Computed values

a-InGaZnO4, O atom (neighbours Zn at 1.99 Å (which has 4 O), In at 2.01 Å (5 O), In at 2.18 Å (6 O); 3.32 Å from the defect) at an O vacancy (charge 0; the missing O was bonded to 1 In and 3 Zn; nearest metals Zn at 1.6 Å, In at 1.7 Å, Zn at 1.8 Å, Zn at 2.8 Å and Zn at 3.3 Å), broadened by 1 eV, energy scale aligned to the experimental peak of ZnO by LAK with a full core hole on r²SCAN geometries (remark: such values missed their lab check; a learned potential made the glass; includes a lasting rearrangement of the glass) => O K-edge XANES onset energy at σ = 0.25 Mb 530.72 eV, spectral centroid E_c of the oxygen K-edge absorption in the range 528 to 548 eV 538.30 eV, location of the 1st of 4 maxima in the O K-edge absorption cross-section 532.6 eV, energy of the 2nd of 4 peaks in the O K-edge XANES 535.1 eV, O K-edge absorption peak energy (3rd of 4 peaks) 537.4 eV, energy position of peak 4 of 4 in the O K-edge X-ray absorption near-edge structure 539.4 eV